r2SCAN+U predicts that LiFeS$_2$O$_8$ (P2$_1$, No. 4) has a hole mass (along b) of 3.1 m_e, a hole mass (at 2° from a) of 3.2 m_e and a hole mass (at 2° from the normal to the ab plane) of 9.1 m_e. r2SCAN+rVV10 predicts that Sc2TeS2 (Immm) has a hole mass (along a) of 0.15 m_e, a hole mass (along c) of 0.56 m_e and a hole mass (along b) of 0.84 m_e.